Calculated properties

At the r2SCAN+rVV10 level, beta-PbO (Pbcm, orthorhombic) (at 1 GPa) shows a maximum distance from Pb to its first-shell neighbors of 2.465 Å and a relative volume variation of -3.299 %.

At the r²SCAN level, SnGePb4 (Cm) (at 4 GPa) shows a maximum distance from Pb to its first-shell neighbors of 2.919 Å and a relative volume variation of -8.850 %.

At the r²SCAN level, Pb4Sn3S7 (Imm2, orthorhombic) shows a maximum distance from Pb to its first-shell neighbors of 3.015 Å.

According to r²SCAN, PbO2 (Pnma) (-0.75% biaxial strain in the (010) plane) has a maximum distance from Pb to its first-shell neighbors of 2.319 Å and a strain component in the direction normal to (010) of 0.595 %.

According to GGA-PBEsol, PbRuO3 (Pnma, orthorhombic) has a maximum distance from Pb to its first-shell neighbors of 2.501 Å.

At the r2SCAN+rVV10 level, ludlockite PbFe4As10O22 ((001) plane strained biaxially by +1%) (remark: not the ground state) shows a maximum distance from Pb to its first-shell neighbors of 2.905 Å.

At the HSE level, Pb3SnSe4 (C2/m, monoclinic) (at 3 GPa) shows a maximum distance from Pb to its first-shell neighbors of 3.040 Å and a relative volume variation of -5.107 %.

At the HSE level, Pb3ZnSSe3 (Amm2, orthorhombic) (at 1 GPa) shows a maximum distance from Pb to its first-shell neighbors of 3.286 Å and a relative volume variation of -3.061 %.

According to r²SCAN, Cs2PbZn2S4 (C2/m, monoclinic) ((001) plane strained biaxially by +0.8%) has a maximum distance from Pb to its first-shell neighbors of 3.107 Å and a strain component in the direction normal to (001) of -0.557 %.